DFT results

ordered Cd₀.₁₂₅Zn₀.₈₇₅S₀.₇₅Se₀.₂₅ in P3m1, No. 156
functional: PBEsol
total (electronic + ionic) dielectric constant: 9

Cs3KAu2P2 in Pm, on the lattice of Cs3KAg2P2
functional: r2SCAN
remark: doubtful
total (electronic + ionic) dielectric constant: 12

ordered Mg₀.₂₅Cd₀.₂₅Hg₀.₅S in I-42m, No. 121
functional: PBEsol
remark: doubtful
total (electronic + ionic) dielectric constant: 14

Ba₆ZrO₈ in Fm-3m, No. 225
functional: r²SCAN+D3(BJ)
total (electronic + ionic) dielectric constant: 23

strontium orthosilicate in I4/mmm, No. 139, cell parameters taken from Ca₂SiO₄
functional: PBEsol
total (electronic + ionic) dielectric constant: 11

MgCu₂HfTe₄ in I-42m, No. 121, -2% (001) biaxial strain
functional: PBEsol
remark: doubtful
total (electronic + ionic) dielectric constant: 13

ordered Cs₀.₅K₀.₅AgO₂ in C2, No. 5
functional: r2SCAN
total (electronic + ionic) dielectric constant: 7

CaMg₅Sb₄ in P-3m1, No. 164
functional: PBEsol
remark: doubtful
total (electronic + ionic) dielectric constant: 22

NaZn₂GaO₄ in I-42m, No. 121, +1% (110) biaxial strain
functional: r2SCAN
total (electronic + ionic) dielectric constant: 8

Li₃BrI₂ in Imm2, No. 44
functional: r2SCAN
total (electronic + ionic) dielectric constant: 5

KRb₂Ag₃Sb₂ in R-3m, No. 166
functional: PBEsol
total (electronic + ionic) dielectric constant: 15

BaSr2Al4O9 in R-3m
functional: r2SCAN
total (electronic + ionic) dielectric constant: 15

Na₄SiCN₄ in C2/m, No. 12
functional: PBEsol
remark: doubtful
total (electronic + ionic) dielectric constant: 10

RhAsSe in P2₁3, No. 198
functional: PBEsol
total (electronic + ionic) dielectric constant: 26

Rb₅AgSOTe in P4mm, No. 99
functional: PBEsol
total (electronic + ionic) dielectric constant: 9

cadmium metaborate in Cccm, No. 66, uniaxial [100] strain of +1.6%, laterally clamped
functional: PBEsol
total (electronic + ionic) dielectric constant: 12